With DFT-r2SCAN, we obtain for a (1 0 0)-oriented monoclinic Co₃Ge₄ surface (space group C2/m, no. 12) (top layer a half layer of Co, then Ge) a surface energy of 1.64 J/m².
Calculations on a (1 0 -1)-oriented triclinic SrVF₆ surface (space group P-1, no. 2) (top layer F, then F and F) with r²SCAN+U yield a surface energy of 0.21 J/m².
With DFT-r2SCAN, we obtain for a (1 0 1)-oriented tetragonal La₃Ni₂P₂N₃ surface (space group I4/mmm, no. 139) (top layer a half layer of N, then La and Ni) a surface energy of 1.61 J/m².
With DFT-r2SCAN, we obtain for the (100) surface of Na4P4O8N4H4·2H2O (space group C2/c) (ending in half a plane of Na2H2 over O) a surface energy of 0.40 J/m².
Calculations on a (0 1 0)-oriented triclinic KCdGeAs₂ surface (space group P-1, no. 2) (top layer Cd, then 2 As) with r²SCAN+rVV10 yield a surface energy of 0.44 J/m².
Calculations on a (1 0 0)-oriented monoclinic ordered NiGe₀.₂₅Si₀.₇₅ surface (space group P2₁/m, no. 11) (top layer a half layer of Ni, then 2 Si) with DFT-r2SCAN yield a surface energy of 2.29 J/m².
Calculations on the (001) surface of beta-CrPO4 (space group Cmcm) (ending in half a plane of Cr over O) with r²SCAN+U yield a surface energy of 1.33 J/m².
With DFT-r2SCAN, we obtain for a (1 1 1)-oriented orthorhombic YTi₂O₅ surface (space group Pmmn, no. 59) (top layer O, then O, O and TiO) a surface energy of 1.04 J/m².
With DFT-r2SCAN, we obtain for a (1 1 0)-oriented tetragonal Mg₂TiIr₅B₂ surface (space group P4/mbm, no. 127) (top layer a half layer of Ti, then MgIr₂) a surface energy of 2.43 J/m².
Calculations on a (1 1 0)-oriented half-Heusler DyPtSb surface (top layer DyPtSb, then DyPtSb) with DFT-r2SCAN yield a surface energy of 1.27 J/m².
With DFT-r2SCAN, we obtain for a (0 1 0)-oriented monoclinic ScVO₂(SeO₃)₂ surface (space group P2₁/c, no. 14) (top layer O, then Sc) a surface energy of 0.37 J/m².
With DFT-r2SCAN, we obtain for the (10-10) surface of Ho5Ge3C (space group P63/mcm) (ending in Ge over Ho) a surface energy of 1.37 J/m².
With DFT-r2SCAN, we obtain for the (0001) surface of nitratine (NaNO3) (space group R-3c) (ending in half a plane of Na over NO3) a surface energy of 0.35 J/m².
Calculations on a (01-11)-oriented delta-Sb₂Te surface (top layer Te, then Sb) with r²SCAN+rVV10 yield a surface energy of 0.47 J/m².
With DFT-r2SCAN, we obtain for the (0001) surface of Ti5CuSb3 (space group P63/mcm) (ending in half a plane of Ti2Cu over Ti3Sb3) a surface energy of 1.43 J/m².
Calculations on a (0 0 1)-oriented orthorhombic Cu₂GaF₆ surface (space group Pnnm, no. 58) (top layer Cu, then 2 F) with DFT-r2SCAN yield a surface energy of 0.51 J/m².
With r²SCAN+rVV10, we obtain for the (11-21) surface of YbMg2Sb2 (space group P-3m1) (ending in Mg over Sb) a surface energy of 1.03 J/m².
With DFT-r2SCAN, we obtain for a (0 1 0)-oriented orthorhombic YPdSi surface (space group Pmmn, no. 59) (top layer a half layer of Y, then Pd, Si, Pd, Si, 2 Y, Si, Pd, Si, Pd and 2 Y) a surface energy of 1.56 J/m².
With DFT-r2SCAN, we obtain for the (111) surface of Cu2MoO4 (space group Fddd) (ending in half a plane of Cu over CuO3) a surface energy of 0.25 J/m².
Calculations on a (10-10)-oriented hexagonal SmPdSb surface (space group P6₃/mmc, no. 194) (top layer a half layer of Sm, then PdSb) with DFT-r2SCAN yield a surface energy of 1.24 J/m².
Calculations on a (0 1 0)-oriented monoclinic dysprosium oxide surface (space group C2/m, no. 12) (top layer Dy₂O₃, then Dy₂O₃) with DFT-r2SCAN yield a surface energy of 1.68 J/m².
With r²SCAN+rVV10, we obtain for a (10-11)-oriented trigonal SrMg₂As₂ surface (space group P-3m1, no. 164) (top layer Mg, then As) a surface energy of 0.67 J/m².
Calculations on a (1 0 0)-oriented orthorhombic ordered Sn₀.₅Ge₀.₅Te surface (space group Pnma, no. 62) (top layer a half layer of Te, then Ge, Sn, a half layer of Te, 2 Te, Sn, Ge, Ge, Sn, 2 Te and 2 Te) with r²SCAN+rVV10 yield a surface energy of 0.34 J/m².
Calculations on a (0 0 1)-oriented monoclinic La₄B₄Br₅ surface (space group C2/m, no. 12) (top layer a half layer of Br, then Br and La) with r²SCAN+rVV10 yield a surface energy of 0.30 J/m².
Calculations on a (1 1 0)-oriented cubic La₅Ru₃Al₂ surface (space group I2₁3, no. 199) (top layer a half layer of LaRu, then La) with DFT-r2SCAN yield a surface energy of 1.06 J/m².
Calculations on a (1 0 1)-oriented orthorhombic Pr₂AuP₃ surface (space group Pnma, no. 62) (top layer a half layer of P, then P) with DFT-r2SCAN yield a surface energy of 0.88 J/m².
Calculations on a (1 0 0)-oriented spinel MgRh₂O₄ surface (space group Fd-3m, no. 227) (top layer a half layer of Mg, then 2 O) with DFT-r2SCAN yield a surface energy of 1.62 J/m².
With DFT-r2SCAN, we obtain for a (1 0 0)-oriented cubic Pd₃Ga₇ surface (space group Im-3m, no. 229) (top layer a half layer of Ga, then PdGa₄) a surface energy of 1.08 J/m².
Calculations on a (1 0 -1)-oriented monoclinic Y₄In₂O surface (space group P2₁/m, no. 11) (top layer In, then 3 Y) with DFT-r2SCAN yield a surface energy of 0.89 J/m².
Calculations on the (001) surface of ScVP (space group P4/nmm) (ending in Sc over P) with DFT-r2SCAN yield a surface energy of 1.49 J/m².
Calculations on the (21-30) face of hexagonal ScF₃ (scandium fluoride) (space group P6/mmm, no. 191) (top layer a half layer of ScF, then F) with DFT-r2SCAN yield a surface energy of 0.50 J/m².
Calculations on a (1 0 0)-oriented tetragonal YPdPt₂ surface (space group P4/mmm, no. 123) (top layer a half layer of PdPt, then YPt) with DFT-r2SCAN yield a surface energy of 1.87 J/m².